DFT results

formula  symmetry  theory  result
HfTaFe4  F-43m  r²SCAN  interband ε2 (3 eV) 17; interband ε2 (5 eV) 9.0
Mg-Ag-In compound Mg4Ag2In3  No. 2  r²SCAN  interband ε2 (0.5 eV) 115; interband ε2 (0.75 eV) 72; interband ε2 (1 eV) 50; interband ε2 (1.25 eV) 36; interband ε2 (1.5 eV) 26; interband ε2 (2 eV) 23
lanthanum osmium rhodium chloride La4OsRhCl2  No. 10  r2SCAN+rVV10  interband ε2 (3 eV) 13; interband ε2 (5 eV) 6.7
gold hafnium telluride Au3HfTe4  No. 215  r2SCAN+rVV10  interband ε2 (0.5 eV) 14; interband ε2 (0.75 eV) 7.7; interband ε2 (1 eV) 3.4; interband ε2 (1.25 eV) 1.6; interband ε2 (1.5 eV) 0.77; interband ε2 (2 eV) 2.4
Nb-W compound NbW2  No. 139  r²SCAN  interband ε2 (3 eV) 21; interband ε2 (5 eV) 24
strontium palladium silicide Sr2Pd5Si4  No. 64  r²SCAN  interband ε2 (3 eV) 7.7; interband ε2 (5 eV) 6.6
Sc-Cu-Sn compound Sc12Cu6Sn  No. 204  r²SCAN  interband ε2 (0.5 eV) 48; interband ε2 (0.75 eV) 56; interband ε2 (1 eV) 39; interband ε2 (1.25 eV) 27; interband ε2 (1.5 eV) 24; interband ε2 (2 eV) 20
Hf2Ni7  C2/m  r²SCAN  interband ε2 (0.5 eV) 92; interband ε2 (0.75 eV) 60; interband ε2 (1 eV) 47; interband ε2 (1.25 eV) 40; interband ε2 (1.5 eV) 33; interband ε2 (2 eV) 24
As1 Pt1 S1  No. 198  r²SCAN  interband ε2 (0.5 eV) 81; interband ε2 (0.75 eV) 33; interband ε2 (1 eV) 16; interband ε2 (1.25 eV) 14; interband ε2 (1.5 eV) 11; interband ε2 (2 eV) 6.5
Sr-Mg-In compound SrMgIn  No. 12  r²SCAN  interband ε2 (0.5 eV) 36; interband ε2 (0.75 eV) 38; interband ε2 (1 eV) 24; interband ε2 (1.25 eV) 25; interband ε2 (1.5 eV) 30; interband ε2 (2 eV) 17
strontium calcium lanthanum telluride SrCaLa2Te4  No. 10  r2SCAN+rVV10  interband ε2 (3 eV) 3.1; interband ε2 (5 eV) 7.6
yttrium ruthenium indium carbide Y2RuInC  No. 123  r²SCAN  interband ε2 (3 eV) 12; interband ε2 (5 eV) 6.0
CuAu  Pm-3m  r²SCAN  interband ε2 (0.5 eV) 18; interband ε2 (0.75 eV) 4.1; interband ε2 (1 eV) 1.7; interband ε2 (1.25 eV) 0.89; interband ε2 (1.5 eV) 1.8; interband ε2 (2 eV) 5.4
Pt-Ni-Sn compound Pt2NiSn  No. 123  r²SCAN  interband ε2 (3 eV) 13; interband ε2 (5 eV) 7.5
La-Ni-Au compound La4Ni2Au5  No. 10  r²SCAN  interband ε2 (3 eV) 9.8; interband ε2 (5 eV) 6.6
Sr3Mg4Au4  Immm  r²SCAN  interband ε2 (3 eV) 5.8; interband ε2 (5 eV) 4.0
B33 HfNi  Cmcm  r²SCAN  interband ε2 (0.5 eV) 55; interband ε2 (0.75 eV) 59; interband ε2 (1 eV) 47; interband ε2 (1.25 eV) 34; interband ε2 (1.5 eV) 26; interband ε2 (2 eV) 18
Hf-Ga-Al compound Hf2Ga3Al3  No. 47  r²SCAN  interband ε2 (3 eV) 19; interband ε2 (5 eV) 13
La-Ru-Pd compound La2RuPd  No. 38  r²SCAN  interband ε2 (3 eV) 14; interband ε2 (5 eV) 8.0
Hf-Pd compound Hf3Pd4  No. 148  r²SCAN  interband ε2 (3 eV) 10; interband ε2 (5 eV) 11
Ge1 Sc5 Te4  No. 87  r²SCAN  interband ε2 (0.5 eV) 16; interband ε2 (0.75 eV) 9.1; interband ε2 (1 eV) 5.5; interband ε2 (1.25 eV) 5.1; interband ε2 (1.5 eV) 5.1; interband ε2 (2 eV) 8.0
As1 C1 Nb1 V1  No. 164  r²SCAN  interband ε2 (3 eV) 14; interband ε2 (5 eV) 11
zirconium selenide Zr2Se  No. 58  r²SCAN  interband ε2 (3 eV) 14; interband ε2 (5 eV) 8.0
lanthanum rhodium boride LaRh4B  No. 191  r²SCAN  interband ε2 (3 eV) 14; interband ε2 (5 eV) 8.0
Hf-Cu compound HfCu12  No. 139  r²SCAN  interband ε2 (0.5 eV) 173; interband ε2 (0.75 eV) 72; interband ε2 (1 eV) 39; interband ε2 (1.25 eV) 30; interband ε2 (1.5 eV) 19; interband ε2 (2 eV) 15
SrPdAl2  Cmcm  r²SCAN  interband ε2 (0.5 eV) 45; interband ε2 (0.75 eV) 53; interband ε2 (1 eV) 28; interband ε2 (1.25 eV) 18; interband ε2 (1.5 eV) 14; interband ε2 (2 eV) 8.4
N4 Pa3 Se1  No. 123  r²SCAN  interband ε2 (0.5 eV) 4.2; interband ε2 (0.75 eV) 3.5; interband ε2 (1 eV) 2.2; interband ε2 (1.25 eV) 1.6; interband ε2 (1.5 eV) 1.4; interband ε2 (2 eV) 1.1
NbRh4Pt4  I4/mmm  r²SCAN  interband ε2 (3 eV) 23; interband ε2 (5 eV) 5.9
Hf-Cu-Au compound HfCu2Au8  No. 12  r²SCAN  interband ε2 (3 eV) 13; interband ε2 (5 eV) 6.7
La8Sb4AsSe3  R-3m  r2SCAN+rVV10  interband ε2 (0.5 eV) 3.4; interband ε2 (0.75 eV) 1.6; interband ε2 (1 eV) 0.93; interband ε2 (1.25 eV) 0.75; interband ε2 (1.5 eV) 2.3; interband ε2 (2 eV) 6.3
tantalum iridium carbide Ta4IrC2  No. 63  r²SCAN  interband ε2 (0.5 eV) 82; interband ε2 (0.75 eV) 57; interband ε2 (1 eV) 41; interband ε2 (1.25 eV) 28; interband ε2 (1.5 eV) 25; interband ε2 (2 eV) 21
HfTaTe4  C2/m  r2SCAN+rVV10  interband ε2 (3 eV) 5.9; interband ε2 (5 eV) 10